rev-vdW-DF2 run on OsHBr6 (C2/m, monoclinic) finished: mean atomic volume = 26.2 Å^3/atom
DFT-PBEsol run on Cr2CaSrO8(100) (I-4m2, tetragonal), 3.7 Å thick film finished: ionization energy = 7.13 eV
DFT (LDA) run on Ga5InP6 (Pmm2, orthorhombic), In_Ga (q = 0) center (site 2 of 3), simulation box of 24 atoms finished: calculated largest eigenvalue gap in the neighborhood of the Fermi level = 1.178 eV, calculated E_gap (HOMO-LUMO) = 1.178 eV
DFT-PBEsol run on InCu4Mg (F-43m, cubic) finished: average DOS within approximately ±0.4 eV of the Fermi level = 0.393 states/eV per atom
DFT (LDA) run on LuSi2NbO8 (I-4), neutral Nb vacancy, 48-atom cell, from the pure elements (remark: doubtful: it includes the strain energy of another functional's geometry) finished: E_f = 17.23 eV
optB88-vdW run on SnTe2 (P63mc, hexagonal), S_Te center (site 1 of 2), 1/16 substitution (remark: doubtful: it relaxed to a cell whose proportions differ from the given one's by over 8%) finished: energy of substitution = -0.25 eV
r2SCAN+SOC run on YZn2Ge2 (Cmcm), (001) surface, 7.9 Å film finished: specific surface energy = 1.04 J/m2
optB88-vdW run on IrV3(110) (Fm-3m, cubic), 6.3 Å thick film (remark: doubtful: it includes the strain energy of another functional's geometry) finished: specific surface energy = 3.10 J/m2
DFT-HSE06 run on Y2Sc2GeBiTe2 (P2/m, monoclinic) finished: isotropic aggregate VS = 2.547 km/s, elastic Debye temperature θD = 280.2 K
SOGGA run on Mn3NaO6 (C2/m, monoclinic) finished: largest single-site spin moment (m_max) = 2.521 μ_B
DFT-HSE06 run on TiZr2Hf2N5(110) (I4mm, tetragonal), 4.5 Å thick film (remark: doubtful: it includes the strain energy of another functional's geometry) finished: specific surface energy = 1.56 J/m2
DFT-r2SCAN run on Ru8V5TaSc2 (I4/mmm, tetragonal) finished: enthalpy of formation = -0.40 eV atom⁻¹
DFT-r2SCAN run on Sn12CuAu6 (R-3, rhombohedral) finished: cell length a = 12.13 Å, lattice parameter c = 11.44 Å, D_calc = 9.130 g/cc, mean nearest-neighbour distance = 2.714 Å, shortest nearest-neighbor distance = 2.646 Å
DFT-PBEsol run on NbPtPd4 (Cmmm), (100) surface, 7.8 Å film finished: work function = 4.90 eV
PET-OMat-S (machine-learned potential) run on In2ZnSe3S (Cm, monoclinic) finished: mean atomic volume = 27.5 Å^3/atom
r2SCAN+SOC run on In3Au2Sb (P-4m2, tetragonal) finished: average DOS within approximately ±0.4 eV of the Fermi level = 0.333 states/eV per atom
DFT-r2SCAN run on TiTa5C3 (R3), neutral O interstitial, 36-atom cell finished: maximum host-atom displacement = 0.112 Å
HISS run on B4CO4(110) (I-4, tetragonal), 12.1 Å thick film finished: calculated min. direct gap = 7.265 eV
DFT (LDA) run on Ge4Si11C (Cm), neutral Si vacancy (site 3 of 11), 32-atom cell finished: average DOS within approximately ±0.4 eV of the Fermi level = 0.161 states/eV per atom
DFT-r2SCAN run on SnY4SbSeS (P2/m, monoclinic) finished: average DOS within approximately ±0.4 eV of the Fermi level = 0.278 states/eV per atom, GH = 43.05 GPa, polycrystalline Young's modulus (Hill) = 106.8 GPa, Y4SnSbSe2–Y4SnSbS2 mixing energy (P2/m endmembers as reference) = 1.316 meV/atom, Poisson's ratio (Hill) = 0.240, longitudinal acoustic velocity (polycrystalline average) = 4.759 km/s
AM05 run on PdPt3Ca2Ge4 (P-4m2, tetragonal), v_Ca (q = 0) center, relative to the pure elements, supercell of 30 atoms (remark: doubtful: it includes the strain energy of another functional's geometry) finished: E_f = 3.51 eV
DFT-r2SCAN run on AlIrSc2(110) (P4/mmm, tetragonal), 4.7 Å thick film finished: specific surface energy = 1.51 J/m2
SevenNet-l3i5 (machine-learned potential) run on MgNi4Ga3 (R-3m), In substituting for Ga (8-fold site), 1 in 12 finished: energy of substitution = 0.69 eV
EAM (force field) run on AuTa5 (Cmmm, orthorhombic) (remark: doubtful: it relaxed to a cell whose proportions differ from the given one's by over 8%) finished: mean atomic volume = 18.3 Å^3/atom